HSE06 predicts that Mo_i in 2H-WSe2 has a distance from the Mo atom to its nearest neighbour, Se (charge +3) of 2.56 Å, a distance from the Mo atom to its nearest neighbour, Se (charge +2) of 2.58 Å, a distance from the Mo atom to its nearest neighbour, Se (charge +1) of 2.63 Å, a distance from the Mo atom to its nearest neighbour, Se (charge 0) of 2.42 Å and a distance from the Mo atom to its nearest neighbour, Se (charge -1) of 2.37 Å.